Computed values

Compound & Space group & System & Functional & Remark & Result \\
\hline
PtBr (platinum monobromide) & R$\bar{3}$m & - & r2SCAN+rVV10 & - & electron affinity (EA) of a single layer 4.21 eV; overall nucleus-to-nucleus thickness of the 2D sheet 4.39 Å; strain ε of the layer when freed from the bulk -0.3 %; interlayer distance in the bulk crystal 7.45 Å; nearest atom-pair distance across the interlayer gap 3.75 Å \\
BeP2 & P41212 & (101) surface, ending in BeP over P & DFT-r2SCAN & - & outward relaxation of surface Be atoms relative to the slab center -0.61 Å; outward relaxation of surface P atoms relative to the slab center 0.06 Å \\
spinel FeRh$_{2}$S$_{4}$ & - & (110)-oriented surface, outermost layer FeRhS$_{2}$, subsurface S, from the bulk band edges & DFT-r2SCAN & - & VBM depth below vacuum 5.46 eV \\
zircon-type hafnium silicate & - & complex formed by Ti on the Hf site and N on the O site & DFT-r2SCAN & - & lowest energy found relative to the nearest-neighbour configuration for defects 4.04 Å apart in charge state -1 0.60 eV; lowest energy found relative to the nearest-neighbour configuration for defects 4.24 Å apart in charge state -1 0.58 eV; lowest energy found relative to the nearest-neighbour configuration for defects 4.35 Å apart in charge state -1 0.59 eV; lowest energy found relative to the nearest-neighbour configuration for defects 4.53 Å apart in charge state -1 0.51 eV; lowest energy found relative to the nearest-neighbour configuration for defects 4.89 Å apart in charge state -1 0.57 eV \\
Mg$_{2}$TeS & I$\bar{4}$2d & (110)-oriented surface, outermost layer Mg, subsurface TeS & r2SCAN+rVV10 & - & scalar surface stress ½ Tr f (positive if tensile) 0.1 N/m \\
Mg$_{2}$CdO$_{3}$ & P$\bar{3}$m1 & H interstitial defect, at the allowed chemical potentials that minimize its formation energy & r2SCAN with HSE06 band edges & - & formation energy (E$_{F}$ = E$_{g}$/2) 0.80 eV \\
B$_{x}$Ga$_{1-x}$P (x = 0.969) & F$\bar{4}$3m & statistically disordered mixed crystal & DFT-r2SCAN & - & mean B–P NN distance 1.97 Å; mean Ga–P NN distance 2.21 Å \\
YFeB & P4/nmm & - & r2SCAN+rVV10 & - & NN Fe–B separation 2.09 Å; NN Y–B separation 2.74 Å \\
SrIrIn$_{2}$ & Cmcm & (001)-oriented surface, outermost layer In, subsurface SrIr & DFT-r2SCAN & - & electron work function 3.81 eV \\
IrAsS4 & C2/m & (100) surface, ending in S over S and IrAs & r2SCAN+rVV10 & - & outward relaxation of surface S atoms relative to the slab center 0.01 Å \\
orthorhombic yttrium tungstate & - & Y interstitial & r2SCAN with HSE06 band edges & - & ZPL energy for hole capture by the +2 charge state 3.47 eV; d$_{FC}$ (hole capture, initial charge state +2) 1.40 eV; avg. phonon energy (h⁺ capture at q = +2) 75 meV; lower-bound Huang-Rhys factor for capture of a hole by the defect with charge +2 18.6; crossing-point barrier for nonradiative multiphonon hole capture by the center in charge state +2 0.76 eV; peak emission energy E$_{em}$ for hole capture at charge +2 (if radiative) 2.07 eV \\
2H-tungsten diselenide & - & tungsten–selenium divacancy & DFT-r2SCAN & a lower state of v_Se–v_W(-1) may be missing; the host may rearrange around v_Se–v_W(-2) & (-/2-) double acceptor level above the valence band 0.97 eV \\
BaAl$_{2}$Sb$_{2}$O$_{7}$ & R32 & (0001)-oriented surface, outermost layer half a plane of Ba, subsurface 3 O, from the bulk band edges & DFT-r2SCAN & - & VBM depth below vacuum 4.93 eV \\
D022 TaPd$_{3}$ & - & pair of Pd_Ta and Ta_Pd antisite defects, charge: 0 & DFT-r2SCAN & - & total energy change on exchanging the positions of two nearby atoms 2.04 eV \\
scheelite-type dysprosium niobate & - & H interstitial defect, at the allowed chemical potentials that minimize its formation energy & r2SCAN with HSE06 band edges & - & formation energy (charge +1, Fermi level at VBM) -1.79 eV; formation energy (charge 0, Fermi level at VBM) 2.52 eV; formation energy (charge -1, Fermi level at VBM) 6.28 eV \\
TiMo$_{2}$Se$_{4}$S$_{2}$ & P3m1 & (0001)-oriented surface, outermost layer Se, subsurface Mo, Se, Se, Mo, Se and S and, on the other side, outermost layer S, subsurface Ti, S and Se & r2SCAN+rVV10 & - & surface energy averaged over both terminations 0.13 J/m2; cleavage energy per unit area 16.5 meV Å⁻²; mean tensile surface stress averaged over in-plane directions 0.0 N/m \\
SnS$_{2}$ (tin disulfide) & Fd$\bar{3}$m & Al on the Sn site, at the allowed chemical potentials that minimize its formation energy & r2SCAN with HSE06 band edges & - & formation energy (E$_{F}$ = E$_{g}$/2) 0.85 eV \\
antiperovskite Mn$_{3}$PdN & - & (110)-oriented surface, outermost layer MnPdN, subsurface 2 Mn & DFT-r2SCAN & - & electron work function 4.09 eV \\
alpha-alumina & - & complex formed by a Cu interstitial defect and Mg on the Al site & DFT-HSE06 & Mg_Al–Cu_i can rearrange into a lower defect & M$_{tot}$ (q = +1) 1 Bohr magnetons; M$_{tot}$ (q = 0) 0 Bohr magnetons \\
MgInCr$_{4}$Se$_{8}$ & F$\bar{4}$3m & (111)-oriented surface, outermost layer Mg, subsurface 3 Se and, on the other side, outermost layer Cr, subsurface In & DFT-r2SCAN & - & surface energy averaged over both terminations 0.67 J/m2; mean tensile surface stress averaged over in-plane directions 0.8 N/m \\
AgMnO$_{4}$ (silver permanganate) & P2$_{1}$/c & Ag vacancy, chemical potentials set by the host's decomposition products & r2SCAN with HSE06 band edges & - & formation energy (charge 0, Fermi level at VBM) 2.00 eV; formation energy (charge -1, Fermi level at VBM) 2.18 eV \\
Sr3Cu2Fe2O5S2 & I4/mmm & - & DFT-r2SCAN & - & mean atomic volume 14.4 A^3/atom \\
ScInTe3 & Cmc21 & interstitial H & DFT-HSE06 & - & (+/-) transition level above the valence band 0.95 eV; (+/-) transition level below the conduction band 0.21 eV \\
PuRh$_{2}$Si$_{2}$ & I4/mmm & (001)-oriented surface, outermost layer Pu, subsurface Si and, on the other side, outermost layer Si, subsurface 2 Rh & DFT-r2SCAN & - & surface energy averaged over both terminations 1.65 J/m2; mean tensile surface stress averaged over in-plane directions 0.5 N/m \\